We ran DD-PBE0 on HSE06 geometries on the F–La complex (F_O–La_Zr) in monoclinic zirconium dioxide in P2₁/c (charge +1, spin 1/2, on the O site with 3 Zr at a mean 2.09 Å, about C1 symmetry, nucleus: Zr with 7 O at 2.02 to 2.37 Å, 2.12 Å from the atom with the most spin) (remark: a lower, rearranged state exists; the isotropic part is numerically unsure by about 3 MHz; the isotropic part lacks core polarization) and found that its a_iso(⁹¹Zr) is 14.1 MHz.